First-principles data

ZnO, P_{Zn} center, charge +3, C3v symmetry | PBEsol at r²SCAN's lattice (remark: further local modes may be missing) | interatomic distance d_P–O from the defect P, averaged over 4 adjacent O atoms 1.581 angstrom